Simulation summary

Crystal  Symmetry  Method  E_onset (α = 10 μm⁻¹) [eV]  Spectral reflectance at 589 nm [%]  Refractive index at a wavelength of 589 nm  Imaginary refractive index (589 nm)  Refractive index at a wavelength of 193 nm  Imaginary refractive index (193 nm)  measured
KSbN2  Fd-3m  r2SCAN0  3.798  11.25  2.010  0.000  1.914  0.403  -
rhombohedral silver aluminum sulfide  R3m  hybrid DFT (HSE06)  3.776  19.75  2.599  0.000  2.681  1.282  AgAlS2 (chalcopyrite, I-42d): refractive index = 2.3
orthorhombic strontium titanate  Imma  hybrid DFT (HSE06)  4.008  15.65  2.309  0.000  1.951  1.447  SrTiO3 (Pm-3m): refractive index = 2.409 (single crystal, at 589 nm)
monoclinic Cu₂ZnSiSSe₃  Cm  DFT (r2SCAN)  2.341  27.62  3.175  0.339  2.400  1.815  -